{"formula": "SiC", "sg": "P6_3mc, No. 186", "case": "He interstitial at the Si core of the vacancy-type Frank partial, 4H, 1/4[0001] Burgers vector, ⟨11-20⟩ line, (0001) fault, lowest core configuration found, one defect per 12.3 Å of dislocation line", "xc": "HSE06 on r2SCAN geometries", "remark": "the same calculation in r2SCAN missed its lab check in Si; the clean core has a lower form, which was corrected for", "defect–dislocation binding energy for q = 0, positive for attraction [eV]": 1.38}
{"formula": "Si", "sg": "Fd-3m, No. 227", "case": "Si-site N at a full 60° dislocation, Burgers vector 1/2⟨110⟩, line along ⟨110⟩, glide plane (111), core structure: glide set, with a 5/7 ring and its core atoms paired along the line, one defect per 15.4 Å of line", "xc": "dielectric-dependent r2SCAN hybrid on r2SCAN geometries", "remark": "the same calculation in r2SCAN missed its lab check", "defect–dislocation binding energy for q = 0, positive for attraction [eV]": 2.20}